{"compound": "clean Si(100)-p(2×2) surface with asymmetric dimers", "system": "surface Si atom (bonded to 3 Si, and to Zn of the adsorbate; 0.2 Å below the adsorbate-free surface's top heavy atom) beside reacted ZnMe2 (split into CH3Zn (on Si) and CH3 (on Si)), adsorbed at a surface density of 0.85 × 10¹⁴ per cm²", "method": "r2SCAN+rVV10", "remark": "other products may be lower", "minimum Si–Si bond length [Å]": 2.36, "Si-Si bond length (max) [Å]": 2.41, "silicon–zinc bond distance to the adsorbate [Å]": 2.33}